DFT results

According to HSE06 ΔSCF on r²SCAN+rVV10 geometries, an In atom (bonded to 3 C, and to O of the surface) of intact adsorbed InEt3 on clean amorphous InGaZnO$_4$ surface (adsorbed at an areal density of 0.86/nm²) (remark: not checked against measurements; one small patch, and a learned potential made the glass; at best metastable, as a reacted form is lower) has a core-level In 3d5/2 binding-energy shift (relative to In bonded to 3 C in gaseous InEt3) of -0.58 eV.